Simulation summary

According to optB88-vdW on rev-vdW-DF2 geometries, an ordered monolayer of the thiol C11H24S (R-SH → RS* + H*, R = undecyl, H* on a surface anion) on (-111) face of bare monoclinic HfO2 (2.29 molecules per nm², 1 per cell) (remark: not checked against measurements) has an energy of reaction per attached molecule starting from the unfunctionalised substrate and the gas (negative if downhill) of -2.77 eV.
According to rev-vdW-DF2, an ordered monolayer of the silanetriol C12H12O3Si (O-H* + R-Si(OH)3 → O-Si(OH)2R* + H2O, R = biphenyl-4-yl) on hydroxylated α-Al2O3(0001) surface with 15.3 bridging OH groups per nm² (5.11 molecules per nm², 2 per cell) (remark: not checked against measurements; the silanes aren't cross-linked) has an energy of reaction per attached molecule starting from the unfunctionalised substrate and the gas (negative if downhill) of 0.28 eV and a SAM formation energy per area vs the unfunctionalized surface and gas-phase precursor (favorable when negative) of 1.4 eV/nm².
At the rev-vdW-DF2 level, an ordered monolayer of the amine C18H39N (R-NH2 → RNH2*, R = octadecyl) on pristine (111) facet of Cu (5.21 molecules per nm², 2 per cell) (remark: not checked against measurements) shows an energy of reaction per attached molecule starting from the unfunctionalised substrate and the gas (negative if downhill) of -1.96 eV, a SAM formation energy per area vs the unfunctionalized surface and gas-phase precursor (favorable when negative) of -10.2 eV/nm² and a substrate work function before coating of 5.07 eV.
At the BEEF-vdW on rev-vdW-DF2 geometries level, an ordered monolayer of the phosphonic acid C18H39O3P (R-PO(OH)2 → RPO3H* + H*, R = octadecyl, H* on a surface anion) on bare (101) surface of anatase TiO2 (5.17 molecules per nm², 2 per cell) (remark: not checked against measurements; protons moved, so the layer isn't quite the equation's product) shows an energy of reaction per attached molecule starting from the unfunctionalised substrate and the gas (negative if downhill) of -2.36 eV.
At the BEEF-vdW on rev-vdW-DF2 geometries level, an ordered monolayer of the phosphonic acid C10H6F17O3P (R-PO(OH)2 → RPO3H* + ½ H2, R = 1H,1H,2H,2H-perfluorodecyl) on bare W(110) (3.54 molecules per nm², 1 per cell) (remark: not checked against measurements) shows an energy of reaction per attached molecule starting from the unfunctionalised substrate and the gas (negative if downhill) of -3.13 eV and a substrate work function before coating of 5.05 eV.
At the BEEF-vdW on rev-vdW-DF2 geometries level, an ordered monolayer of the thiol C2H6S (R-SH → RS* + H*, R = ethyl, H* on a surface anion) on (-111) face of bare monoclinic ZrO2 (2.25 molecules per nm², 1 per cell) (remark: not checked against measurements) shows an energy of reaction per attached molecule starting from the unfunctionalised substrate and the gas (negative if downhill) of -1.04 eV.
According to rev-vdW-DF2, an ordered monolayer of the carboxylic acid C7H6O2 (R-COOH → RCOO* + ½ H2, R = phenyl) on pristine (110) facet of Mo (4.09 molecules per nm², 2 per cell) (remark: not checked against measurements; a carboxylate has bent over, and binds through its carbon too) has an energy of reaction per attached molecule starting from the unfunctionalised substrate and the gas (negative if downhill) of -2.58 eV and a SAM formation energy per area vs the unfunctionalized surface and gas-phase precursor (favorable when negative) of -10.5 eV/nm².
At the BEEF-vdW on rev-vdW-DF2 geometries level, an ordered monolayer of the silanetriol C6H8O3Si (O-H* + R-Si(OH)3 → O-Si(OH)2R* + H2O, R = phenyl) on silanol-terminated (101) alpha-cristobalite SiO2 with 4.9 Q³ Si-OH sites per nm² (2.45 molecules per nm², 1 per cell) (remark: not checked against measurements; the silanes aren't cross-linked) shows an energy of reaction per attached molecule starting from the unfunctionalised substrate and the gas (negative if downhill) of -0.86 eV.
According to BEEF-vdW on rev-vdW-DF2 geometries, an ordered monolayer of the phosphonic acid C2H7O3P (R-PO(OH)2 → RPO3H* + H*, R = ethyl, H* on a surface anion) on (001) face of bare monoclinic WO3 (1.84 molecules per nm², 1 per cell) (remark: not checked against measurements; protons moved, so the layer isn't quite the equation's product) has an energy of reaction per attached molecule starting from the unfunctionalised substrate and the gas (negative if downhill) of -1.56 eV.
According to BEEF-vdW on rev-vdW-DF2 geometries, an ordered monolayer of the phosphonic acid C10H6F17O3P (R-PO(OH)2 → RPO3H* + ½ H2, R = 1H,1H,2H,2H-perfluorodecyl) on bare TiN(100) (3.2 molecules per nm², 2 per cell) (remark: not checked against measurements) has an energy of reaction per attached molecule starting from the unfunctionalised substrate and the gas (negative if downhill) of -3.55 eV and a substrate work function before coating of 3.14 eV.
At the BEEF-vdW on rev-vdW-DF2 geometries level, an ordered monolayer of the alkyne C6H10 (R-C≡CH → RCC* + ½ H2, R = butyl) on pristine (0001) facet of Ru (3.97 molecules per nm², 1 per cell) (remark: not checked against measurements) shows an energy of reaction per attached molecule starting from the unfunctionalised substrate and the gas (negative if downhill) of -2.22 eV and a substrate work function before coating of 5.23 eV.
At the r2SCAN+rVV10 on rev-vdW-DF2 geometries level, an ordered monolayer of the thiol C6H5F9S (R-SH → RS* + ½ H2, R = 1H,1H,2H,2H-perfluorohexyl) on bare Ag(111) (2.32 molecules per nm², 1 per cell) (remark: not checked against measurements; without the metal adatoms that real thiolates bind) shows an energy of reaction per attached molecule starting from the unfunctionalised substrate and the gas (negative if downhill) of -1.43 eV.
According to r2SCAN+rVV10 on rev-vdW-DF2 geometries, an ordered monolayer of the amine C10H6F17N (R-NH2 → RNH2*, R = 1H,1H,2H,2H-perfluorodecyl) on adsorbate-free Cu2O(111) (1.61 molecules per nm², 1 per cell) (remark: not checked against measurements; a non-stoichiometric surface may be more stable; includes a rearrangement of the surface; the reference surface relaxed to a lower form) has an energy of reaction per attached molecule starting from the unfunctionalised substrate and the gas (negative if downhill) of -2.73 eV.
At the optB88-vdW on rev-vdW-DF2 geometries level, an ordered monolayer of the amine C4H11N (R-NH2 → RNH2*, R = butyl) on pristine (0001) facet of Co (3.81 molecules per nm², 1 per cell) (remark: not checked against measurements) shows an energy of reaction per attached molecule starting from the unfunctionalised substrate and the gas (negative if downhill) of -1.20 eV.
At the rev-vdW-DF2 level, an ordered monolayer of the alkyne C14H26 (Ge-H* + R-C≡CH → Ge-CH=CHR*, R = dodecyl) on H-terminated Ge(100)-(2×1) (one H per dimer atom) (3.13 molecules per nm², 1 per cell) (remark: not checked against measurements) shows an energy of reaction per attached molecule starting from the unfunctionalised substrate and the gas (negative if downhill) of -2.85 eV and a SAM formation energy per area vs the unfunctionalized surface and gas-phase precursor (favorable when negative) of -8.9 eV/nm².